First-principles data

Task: estimate the crystal optics for second-harmonic generation (r²SCAN+D4's bands, shifted to HSE06's gap) result for rhombohedral AlOF (No. 160) (wavelength: 1064).
Answer: birefringence at 1064 nm 0.040 and shortest wavelength generated by phase-matched frequency doubling 234 nm